First-principles data

crystal & space group & method & result \\
\hline
Mg2P2Se6 & R-3 & HSE06 & calculated band gap 2.92 eV \\
Y2CCl & R-3m & r2SCAN & density 4.81 g/cm³; energy above competing phases 1 meV/atom; cohesive energy 5.62 eV/atom; states at Fermi level 0.37 per eV per atom \\